DFT results

Task: estimate the r2SCAN+rVV10 result for the (114) face of TaCu [P4/nmm].
Answer: work function 4.37 eV

Q: What does r²SCAN give for the (11-20) face of Fe6CoGe [R-3m]?
A: The work function is 4.78 eV.

Q: What does r²SCAN give for the (110) face of Rh2CdSi [P4/mmm]?
A: The work function is 4.46 eV.

Q: What does r²SCAN give for the (100) surface of Ti3Cu2O [P4132]?
A: The work function is 3.76 eV.